With r²SCAN+rVV10, we obtain for Fm-3m NaBr(100) on Fm-3m LiH(100) a work of separation of 0.229 J/m², a shortest distance across of 2.48 Å and an interface dipole of 0.271 eV.
With r²SCAN+rVV10, we obtain for Fm-3m Pt(111) on Pmmn Ag3Sn(100) a work of separation of 2.99 J/m², a shortest distance across of 2.62 Å and a contact potential of 1.32 eV.
With r²SCAN+rVV10, we obtain for cubic ZrN(100) grown on half-Heusler DyNiSb(100) (remark: this method failed a lab check: work of separation) a work of separation of 2.09 J/m².
Calculations on Fm-3m TaN(100) on P4/mmm CoPt(001) with r²SCAN+rVV10 yield a work of separation of 3.53 J/m², a shortest distance across of 2.60 Å and a contact potential of -1.37 eV.
With r²SCAN+rVV10, we obtain for orthorhombic YAlO3(100) grown on orthorhombic YFeO3(100) a work of separation of 3.37 J/m², a shortest distance across of 1.91 Å and an interface dipole of 0.311 eV.
Calculations on hexagonal Co(0001) grown on orthorhombic PbCl2(001) with r²SCAN+rVV10 (remark: this method failed a lab check: work of separation) yield a work of separation of 0.811 J/m².
Calculations on B2 PrHg(110) grown on B2 NdHg(110) with r²SCAN+rVV10 yield a work of separation of 1.96 J/m², a shortest distance across of 3.33 Å and a contact potential of -0.0543 eV.
Calculations on rock-salt NbN(100) grown on cubic TiRu(100), lattice match 2 with r²SCAN+rVV10 yield a work of separation of 2.94 J/m², a shortest distance across of 2.27 Å and a contact potential of -0.612 eV.